Calculated properties

1. SiH3(NiPr2) adsorbed on the fluorinated m-ZrO2(-111) surface with a surface F density of 18.0 nm⁻², molecular adsorbate, areal density 0.75 nm⁻²: r²SCAN+rVV10 (remark: the surface is metastable, as it has a lower form; a bond of the surface opens) shortest adsorbate–surface H–Zr distance 2.18 Å, largest Si-H bond length change upon adsorption 0.056 Å, largest Si-N bond length change upon adsorption -0.027 Å, largest C-N bond length change upon adsorption 0.010 Å